TaMo2WN4 (Amm2) was studied in r2SCAN meta-GGA, where its calculated electronic band gap equals 0.00 eV.
Al2GeSe (I-42d) was studied in SevenNet-0 (machine-learned potential), where its bulk elastic modulus equals 48 GPa.
AlN (R3m) was studied in DFT (PBEsol), where its bulk elastic modulus equals 202 GPa. When AlN (wurtzite, P63mc) is measured, the bulk modulus is 202 GPa.
Within r2SCAN meta-GGA, YPtInAl4 (P4/mmm) is found to have a crystal density of 6.288 g/cm^3, a mean nearest-neighbour distance of 2.713 angstrom, a unit-cell edge length a of 4.380 angstrom, a cell length c of 6.976 angstrom and a ⟨d⟩ from the Pt site to its 8 NNs of 2.577 angstrom.
BaAu2Sn2 (I4/mmm) (applied [110]–[001] shear of +4.5%) was studied in DFT (PBEsol) (remark: without LO-TO splitting), where its highest phonon wavenumber at q = 0 (without LO–TO splitting) equals 143 cm^-1.
Within SevenNet-0 (machine-learned potential), Y2PtTe (R-3m) is found to have an elastic stiffness constant C44 of 31.31 GPa, a ν (Hill average) of 0.339, a longitudinal sound velocity vl (polycrystalline) of 3.706 km s⁻¹, an isotropic aggregate VS of 1.827 km s⁻¹ and a θD^el of 200.4 K.
Within DFT (PBEsol), Y2Pt2Zn (Immm) is found to have an electronic DOS in a window of about ±0.2 eV centered on the Fermi energy of 0.651 states/eV per atom, an isotropic shear modulus μ (Hill approximation) of 40.57 GPa, a Young's modulus (Voigt–Reuss–Hill average) of 109.5 GPa, an unscreened plasma energy averaged over polarisation directions of 4.170 eV, a direction-averaged ρλ of 14.76 10⁻¹⁶ Ω m² and a ν (Hill average) of 0.350.
Within MEAM (force field), Mn5Ni (P-62m) is found to have a volume of 12.2 Å³/atom.
CaYAu2Ga4 (Amm2) was studied in PET-OMat-S (machine-learned potential), where its heat of formation equals -0.63 eV/atom.
B2NP (P-4m2) ((110)-plane biaxial strain: -1.5%) was studied in PET-OMat-S (machine-learned potential) (remark: without LO-TO splitting), where its highest phonon wavenumber at q = 0 (without LO–TO splitting) equals 971 cm^-1.
AgHg2AlSe3S (Cm) was studied in HSE06 hybrid DFT, where its electron band mass equals 0.10 m0.
AgGaSe2O8 (C2/m) (using the AgInSe2O8 cell parameters) was studied in r2SCAN0, where its calculated lowest direct bandgap equals 4.250 eV.